Calculated properties

Compound & Symmetry & System & Method & Remark & Result \\
\hline
NbScBa$_{2}$O$_{6}$ & P4/mmm & (001) plane strained biaxially by -1% & DFT-PBEsol & - & strain energy E$_{s}$ 3.322 meV/atom; average in-plane stress (tensile positive) -3.744 GPa \\
Ni$_{5}$IrFe$_{2}$ & I4/mmm & at p = 16 GPa & SevenNet-0 (machine-learned potential) & - & volume per atom 11 A^3/atom \\
AlNiAgPt & Pmmm & - & DFT (r2SCAN) & - & ΔE$_{f}$ -0.4 eV per atom \\
NbTi$_{2}$N$_{3}$ & C2/m & [010], [100] shear strain component = +1.2% & DFT (r2SCAN) & - & calculated band gap 0.0 eV \\
Ba2ZrTiTe6 & P-3m1 & - & DFT (r2SCAN) & - & DOS within ~0.2 eV of E$_{F}$ 0.405 states/eV per atom \\
RhBa$_{3}$SbO$_{7}$ & I4mm & - & optB88-vdW & doubtful & DOS within ~0.4 eV of E$_{F}$ 0.302 states/eV per atom \\
W$_{2}$Se$_{3}$Te & P3m1 & - & rev-vdW-DF2 & - & electron effective mass 0.48 mₑ \\
SnRuSr$_{2}$O$_{6}$ & P4/mmm & - & DFT (LDA) & - & volume per atom 12 A^3/atom \\
Mo$_{2}$Ti$_{4}$CN & P$\bar{3}$m1 & - & DFT (r2SCAN) & - & volume per atom 13 A^3/atom \\
MoRe & Cmm2 & at 3 GPa & DFT-PBE & - & lattice parameter a 3.126 Å; lattice constant b 4.412 Å; c-axis lattice parameter 13.28 Å; ρ 15.35 g/cm3; ⟨d$_{NN}$⟩ 2.700 Å; smallest first-neighbour distance of molybdenum 2.704 Å \\
Pt$_{2}$Si & P6$_{3}$/mmc & - & DFT-PBEsol & - & calculated band gap 0.0 eV \\
Mo$_{2}$W$_{2}$Ta & C2/m & (001) plane strained biaxially by +0.8% & DFT (r2SCAN) & - & lattice parameter a 13.26 Å; lattice constant b 4.529 Å; c-axis lattice parameter 2.750 Å; ρ 15.05 g/cm3; ⟨d$_{NN}$⟩ 2.745 Å; smallest first-neighbour distance of molybdenum 2.744 Å \\